amorphous Ga-Zn-O with Ga:Zn = 2:1, Ga atom (bonded to 5 O; 3.51 Å from the defect) at an O vacancy (charge +2; the missing O was bonded to 3 Ga; nearest metals Ga at 2.0 Å, Ga at 2.5 Å, Ga at 3.1 Å, Ga at 3.5 Å and Ga at 3.5 Å) / LAK on r2SCAN geometries (remark: such values missed their lab check; a learned potential made the glass) / ⁷¹Ga NMR quadrupolar coupling parameter C_Q: 21.5 MHz
amorphous In-Ga oxide (In:Ga = 1:5), Ga atom (bonded to 4 O; 3.80 Å from the defect) at an O vacancy (charge 0; the missing O was bonded to 3 Ga; nearest metals Ga at 1.4 Å, Ga at 1.8 Å, Ga at 2.2 Å, Ga at 3.4 Å and Ga at 3.4 Å) / HSE06 on r2SCAN geometries (remark: such values missed their lab check; a learned potential made the glass) / ⁷¹Ga NMR quadrupolar coupling parameter C_Q: 29.4 MHz